alpha-trilithium nitride(10-10) surface, d$_{slab}$ = 12.5 Å by HSE06@PBE => calculated band gap E$_{g}$ 1.85 eV [experiment: bulk Li3N (P6/mmm): band gap 2.2 eV (300 K)]
MgCdZn2Te4 (space group Pmm2) by DFT (PBEsol) => calculated band gap E$_{g}$ 1.27 eV
Nb2TaCN2 (space group I4mm) by DFT (PBEsol) => calculated band gap E$_{g}$ 0.00 eV
elemental lithium(001) surface (space group Fm-3m), d$_{slab}$ = 15.1 Å by revPBE => calculated band gap E$_{g}$ 0.00 eV [experiment: bulk Li (bcc, Im-3m): band gap 0 eV (a metal, no gap)]
Bi$_{2}$Cd$_{2}$O$_{4}$BrCl (space group Pm) by r2SCAN+D3(BJ)-ATM => calculated band gap E$_{g}$ 3.29 eV
GeSi$_{2}$N$_{4}$(010) surface (space group P2$_{1}$/m), d$_{slab}$ = 5.9 Å by HSE06 hybrid DFT => calculated band gap E$_{g}$ 2.94 eV
vanadium aluminium carbide MAX phase(10-10) surface (space group P6$_{3}$/mmc), d$_{slab}$ = 12.6 Å by DFT (PBE) => calculated band gap E$_{g}$ 0.00 eV [experiment: bulk V2AlC (MAX phase, P63/mmc): band gap 0 eV (a metal, no gap)]
TiTaAl6 (space group C2/m), (010) surface, 3.8 Å film by DFT (PBEsol) => calculated band gap E$_{g}$ 0.00 eV
PbSnCa$_{4}$O$_{8}$ (space group P2/m) by PBE+D3 => calculated band gap E$_{g}$ 1.88 eV
NiPdGeSi(100) surface (space group Pmn2$_{1}$), d$_{slab}$ = 5.0 Å by r2SCAN meta-GGA => calculated band gap E$_{g}$ 0.00 eV
CdAl2 (space group Immm), (100) surface, 10.1 Å film by RPBE => calculated band gap E$_{g}$ 0.00 eV
RhLaSb (space group P-62m) by DFT (PBEsol) => calculated band gap E$_{g}$ 0.00 eV [experiment: RhLaSb (Pnma): band gap 0 eV (a metal, no gap)]
Mg10Al3In (space group Cm) by r2SCAN meta-GGA => calculated band gap E$_{g}$ 0.00 eV
sodium iron arsenide, (100)-cut slab, ≈14-Å-thick layer with the outermost As substituted by Pb, indices in the ordered crystal's lattice basis by DFT (PBEsol) (remark: doubtful) => calculated band gap E$_{g}$ 0.00 eV
chromium(III) oxide chloride (space group Pmmn), free-standing 2D crystal, 1L by rev-vdW-DF2 => calculated band gap E$_{g}$ 0.67 eV [experiment: bulk CrOCl (Pmmn): band gap 2.8 eV]
Ni2InBi (space group Pmn21), (100) surface, 6.1 Å film by r2SCAN meta-GGA => calculated band gap E$_{g}$ 0.00 eV